Computed values

* amorphous InGaZnO4 with a low mass density of 5.53 g cm⁻³, O atom (bonded to 2 In, 1 Ga and 1 Zn; 3.16 Å from the defect) at an O vacancy holding two H (charge 0; as two H on metals; the missing O was bonded to 2 In and 2 Zn; nearest metals In at 2.0 Å, Zn at 2.2 Å, In at 2.3 Å, Zn at 2.5 Å and Zn at 3.5 Å): HSE06 on r2SCAN geometries (remark: such values missed their lab check; a learned potential made the glass) ¹⁷O C_Q 1.56 MHz